Crystal & Symmetry & System & Theory & V-O distance (in the most stable configuration found) [Å] \\
\hline
copper (Cu) & #225 & substitutional-interstitial V-O pair (V on the Cu site), supercell with 108 lattice sites & DFT (r2SCAN) & 1.80 \\